Simulation summary

r2SCAN meta-GGA predicts that Sr<sub>3</sub>Ca<sub>3</sub>Pt<sub>3</sub>Ag<sub>2</sub>Au (space group C2) (under biaxial strain of -1.2% in the (100) plane) has a lattice constant a of 10.04 Å, a lattice constant b of 11.06 Å, a lattice constant c of 6.064 Å, a density of 7.388 g/cm³, a mean distance to the nearest neighbour of 2.939 Å and a shortest distance from Ag to its first shell of neighbours of 2.783 Å.